First-principles data

* NpRb₃S₄ (space group P2/c, No. 13): r2SCAN+rVV10 Np-projected spin moment magnitude from a calculation with spin-orbit coupling 2.22 μB, S-projected spin moment magnitude from a calculation with spin-orbit coupling 0.12 μB
* ReEuSr₂O₆ (space group C2/m, No. 12): r2SCAN meta-GGA Eu-projected spin moment magnitude from a calculation with spin-orbit coupling 6.24 μB, Re-projected spin moment magnitude from a calculation with spin-orbit coupling 0.70 μB, total spin magnetic moment with spin-orbit coupling 7.92 μB per formula unit
* Sc2HfGa2 (space group P4/mbm): r2SCAN meta-GGA Sc-projected spin moment magnitude from a calculation with spin-orbit coupling 0.16 μB, Hf-projected spin moment magnitude from a calculation with spin-orbit coupling 0.37 μB, total spin magnetic moment with spin-orbit coupling 1.31 μB per formula unit
* TiGaBa₂Te₅ (space group Cmc2₁, No. 36): r2SCAN+rVV10 Ti-projected spin moment magnitude from a calculation with spin-orbit coupling 0.95 μB
* SnFeZnF₆ (space group C2, No. 5): r2SCAN+U Fe-projected spin moment magnitude from a calculation with spin-orbit coupling 3.42 μB, total spin magnetic moment with spin-orbit coupling 4.00 μB per formula unit
* SnMnTl₂Cl₆ (space group R3̄, No. 148): r2SCAN+U+rVV10 Mn-projected spin moment magnitude from a calculation with spin-orbit coupling 4.46 μB
* Np₃PbCs₄O₁₂ (space group Im3̄m, No. 229): r2SCAN meta-GGA Np-projected spin moment magnitude from a calculation with spin-orbit coupling 0.89 μB
* K3NiNp2O9 (space group P-3m1): r2SCAN+U Ni-projected spin moment magnitude from a calculation with spin-orbit coupling 1.68 μB, Np-projected spin moment magnitude from a calculation with spin-orbit coupling 0.55 μB
* SnMnCuTe₃ (space group P2₁/m, No. 11): r2SCAN+rVV10 Mn-projected spin moment magnitude from a calculation with spin-orbit coupling 4.22 μB, total spin magnetic moment with spin-orbit coupling 4.33 μB per formula unit
* Nb₃ICl₇ (space group P3m1, No. 156): r2SCAN+rVV10 Nb-projected spin moment magnitude from a calculation with spin-orbit coupling 0.17 μB
* MnCd₄Te₄Se (space group I4̄, No. 82): r2SCAN+rVV10 Mn-projected spin moment magnitude from a calculation with spin-orbit coupling 4.36 μB
* Li7CmO6 (space group P1): r2SCAN meta-GGA size of the spin moment μ_S per curium atom with spin-orbit interaction included 4.74 μB, total spin magnetic moment with spin-orbit coupling 4.89 μB per formula unit
* WAlO₄ (space group P2₁/c, No. 14): r2SCAN+U W-projected spin moment magnitude from a calculation with spin-orbit coupling 0.46 μB
* SnCe₃Na₃S₈ (space group R3̄m, No. 166): r2SCAN+rVV10 Ce-projected spin moment magnitude from a calculation with spin-orbit coupling 0.89 μB
* U(P2S6)2 (space group I41/a): r2SCAN+rVV10 U-projected spin moment magnitude from a calculation with spin-orbit coupling 1.77 μB, total spin magnetic moment with spin-orbit coupling 1.91 μB per formula unit
* HfCoLi₄O₆ (space group C2, No. 5): r2SCAN+U Co-projected spin moment magnitude from a calculation with spin-orbit coupling 1.06 μB
* CuTl₂BrCl₃ (space group Cmmm, No. 65): r2SCAN+U+rVV10 Cu-projected spin moment magnitude from a calculation with spin-orbit coupling 0.53 μB
* Rb2ScNpTe4 (space group P2/m): r2SCAN+rVV10 Np-projected spin moment magnitude from a calculation with spin-orbit coupling 3.67 μB
* SnVRh₂ (space group I4/mmm, No. 139): r2SCAN meta-GGA V-projected spin moment magnitude from a calculation with spin-orbit coupling 1.80 μB
* Zn₂Pt₃Ti (space group P4/mmm, No. 123): r2SCAN meta-GGA Ti-projected spin moment magnitude from a calculation with spin-orbit coupling 0.60 μB
* PdIr₂Mg₃GdLa₂ (space group Amm2, No. 38): r2SCAN meta-GGA Gd-projected spin moment magnitude from a calculation with spin-orbit coupling 7.07 μB, total spin magnetic moment with spin-orbit coupling 7.33 μB per formula unit
* OsNF₃ (space group Cmcm, No. 63): r2SCAN+rVV10 Os-projected spin moment magnitude from a calculation with spin-orbit coupling 0.16 μB, N-projected spin moment magnitude from a calculation with spin-orbit coupling 0.04 μB
* AuTi₂ZrO (space group P4/mmm, No. 123): r2SCAN meta-GGA Ti-projected spin moment magnitude from a calculation with spin-orbit coupling 0.77 μB
* Na2PuSnSe4 (space group P2/m): r2SCAN+rVV10 Pu-projected spin moment magnitude from a calculation with spin-orbit coupling 4.51 μB
* Pu₃MgRb₄O₁₂ (space group Im3̄m, No. 229): r2SCAN meta-GGA Pu-projected spin moment magnitude from a calculation with spin-orbit coupling 1.86 μB, total spin magnetic moment with spin-orbit coupling 5.65 μB per formula unit
* GaIr₂Mn₂Ti₂Ge (space group P4̄m2, No. 115): r2SCAN meta-GGA Mn-projected spin moment magnitude from a calculation with spin-orbit coupling 3.56 μB
* PaLi₂Cl₆ (space group P4₂/mnm, No. 136): r2SCAN meta-GGA Pa-projected spin moment magnitude from a calculation with spin-orbit coupling 0.86 μB, total spin magnetic moment with spin-orbit coupling 0.94 μB per formula unit
* Rh₃FeSb₈ (space group P2/m, No. 10): r2SCAN meta-GGA Fe-projected spin moment magnitude from a calculation with spin-orbit coupling 2.08 μB
* CrEuPoO₆ (space group P3̄1c, No. 163): r2SCAN meta-GGA Eu-projected spin moment magnitude from a calculation with spin-orbit coupling 6.08 μB, Cr-projected spin moment magnitude from a calculation with spin-orbit coupling 2.03 μB
* PaNiF₆ (space group Fm3̄m, No. 225): r2SCAN+U Ni-projected spin moment magnitude from a calculation with spin-orbit coupling 1.76 μB, Pa-projected spin moment magnitude from a calculation with spin-orbit coupling 0.76 μB, total spin magnetic moment with spin-orbit coupling 2.94 μB per formula unit
* Os₄CeB₄ (space group P4₂/n, No. 86): r2SCAN meta-GGA Ce-projected spin moment magnitude from a calculation with spin-orbit coupling 0.36 μB
* U2Mn12P7 (space group P-6): r2SCAN meta-GGA U-projected spin moment magnitude from a calculation with spin-orbit coupling 2.04 μB, total spin magnetic moment with spin-orbit coupling 2.97 μB per formula unit